Simulation summary

## gas-phase EI fragmentation pathway TaO2Cl + e⁻ → TaOCl + O⁺ + 2e⁻
ωB97M-V//ωB97X-D3(BJ) results
remark: not checked against measurements; a ground state's spin is unsure; spin-contaminated; lacks the spin-orbit correction
thermochemical threshold energy at 0 K: 20.65 eV

## gas-phase dissociative electron attachment e⁻ + TaCl(OEt) → Ta(OEt)⁻ + Cl
PBE0-D3(BJ)//ωB97X-D3(BJ) results
remark: not checked against measurements; a ground state's spin is unsure
thermochemical threshold energy at 0 K: 5.01 eV